First-principles data

monoclinic K₁₆Bi₇InCl₄₀ in #8
functional: HSEsol
ΔH_f: -1.64 eV per atom